First-principles data

DFT-r2SCAN run on HfN (Fm-3m, no. 225), helium trapped by the nitrogen vacancy, He coordinated by 3 Hf and 3 N finished: shortest He-Hf distance = 1.97 Å, shortest He-N distance = 2.30 Å, distance of He from the nearest ideal N site (a vacated one) = 1.21 Å